We ran r2SCAN+rVV10 on Ir2SiO7 (P2) and found that its heat of formation is -1.44 eV/atom.